DFT results

crystal; space group; method; enthalpy of formation [eV per atom]; experiment
C12H13Fe2NO6S2; P-1, no. 2; r2SCAN+rVV10; -0.37; -
TiVMn; Imma, no. 74; r²SCAN; -0.14; -
LaAgAl2; R-3m, no. 166; r²SCAN; -0.45; -
BaLaInSe4; P21/m, no. 11; r2SCAN+rVV10; -1.75; -
Pb3O2(SO4); Cmcm, no. 63; r2SCAN+rVV10; -1.46; Pb3O2(SO4) (P21/m): formation enthalpy -334.4 kcal/mol (298 K)
AuBe12; I4/mmm, no. 139; r²SCAN; 0.09; -
CuMn2Ti3(PO4)6; P1; r2SCAN+U; -2.60; -
C28H14Cl2N4; P-1, no. 2; r2SCAN+rVV10; 0.08; -